DFT-r2SCAN gives the Hf-V-Fe compound Hf3VFe8 (space group R3m) a N(EF) with SOC of 0.69 per eV per atom and a SOC-corrected cohesive energy of 5.15 eV/atom. r2SCAN+rVV10 gives ZrSbSe4 (space group C2/m) a N(EF) with SOC of 0.36 per eV per atom.